DFT results

R3m phase of InGaZnO4 with titanium impurities occupying 6.25% of the gallium lattice sites (7.7×10²⁰ per cm³), crystalline, separate Ga and Zn layers, periodic dopants (q = 0), undoped r2SCAN cell, w/o SOC
functional: r2SCAN
remark: not checked against measurements
mean energy of the lowest Ti d level in the conduction band (above the valence band edge): 3.28 eV
bottom of the lowest Ti d level in the conduction band (above the valence band edge): 3.25 eV
top of the lowest Ti d level in the conduction band (above the valence band edge): 3.40 eV
filling of the lowest Ti d level in the conduction band: 0.0 %
share on Ti of the lowest Ti d level in the conduction band: 74 %

InGaZnO4 (R3m) with Ti on 11.1% of the Ga sites (1.4×10²¹ cm⁻³), crystal with Ga and Zn in separate layers, periodic array of neutral dopants, at the undoped r2SCAN lattice, no spin-orbit coupling
functional: LAK on r2SCAN geometries
remark: not checked against measurements
mean energy of the lowest Ti d level in the conduction band (above the valence band edge): 3.50 eV
bottom of the lowest Ti d level in the conduction band (above the valence band edge): 3.47 eV
top of the lowest Ti d level in the conduction band (above the valence band edge): 3.53 eV
filling of the lowest Ti d level in the conduction band: 0.0 %
share on Ti of the lowest Ti d level in the conduction band: 73 %